Simulation summary

Within PBE+D3(BJ), CaAgAs (P-62m) (-0.8% biaxial strain in the (0001) plane) (remark: without LO-TO splitting) is found to have a highest zone-center phonon frequency of 248 cm⁻¹.